Calculated properties

Within TM, Mn_Cu in YCuBC [P4/nmm] (1 in 8) is found to have a N(E) within ~0.4 eV of EF of 0.291 states/eV per atom.
LaTa2Ge2C [P4/mmm] was studied in optB86b-vdW, where its N(E) within ~0.4 eV of EF equals 0.552 states/eV per atom.
Within HSEsol, TiCu₃S₄ [I4̄2m] is found to have a N(E) within ~0.4 eV of EF of 0.589 states/eV per atom.
Caᵢ× in CaMgCu₂P₂ [P3̄m1] (24-atom cell) was studied in LDA, where its N(E) within ~0.4 eV of EF equals 0.250 states/eV per atom.
Within BEEF-vdW, Ta₂WGe₃Si₃ [C2] is found to have a N(E) within ~0.4 eV of EF of 0.301 states/eV per atom.
Within PBEsol, Se_P in LaYP₂ [R3̄m] (12.5% Se) is found to have a N(E) within ~0.4 eV of EF of 0.167 states/eV per atom.
Within AM05, Li substituting for Ag (14-fold site) in La4PdAg3 [P4/mmm] (1 in 12) is found to have a N(E) within ~0.4 eV of EF of 1.054 states/eV per atom.
Within r2SCAN+rVV10, Ti_Sc in ScZrCoGe₂ [C2/m] (16.7% Ti) is found to have a N(E) within ~0.4 eV of EF of 0.565 states/eV per atom.
Within HSE06, N_O in La₉Al₃O₂ [P3̄m1] (1 in 4) is found to have a N(E) within ~0.4 eV of EF of 0.623 states/eV per atom.
Within PBEsol, InGa₄PSb₄ [R3m] (remark: doubtful: it relaxed to a cell whose proportions differ from the given one's by over 8%) is found to have a N(E) within ~0.4 eV of EF of 0.080 states/eV per atom.
Within PBEsol, Nb6SnGeC2 [Amm2] is found to have a N(E) within ~0.4 eV of EF of 0.505 states/eV per atom and an excess enthalpy over a mechanical mixture of Cmcm Nb₃SnC and Cmcm Nb₃GeC of 9.663 meV/atom.
Within SG4, P substituting for C in a sheet of Nb2CSe2 (1 in 9) is found to have a N(E) within ~0.4 eV of EF of 0.237 states/eV per atom.